[DFT-HSE06] In3Sn5 [Pmmm], neutral Sn-on-In antisite (next to 2 In and 10 Sn), 32-atom cell: D(E) averaged from about 0.4 eV below to about 0.4 eV above E_F = 0.459 states/eV per atom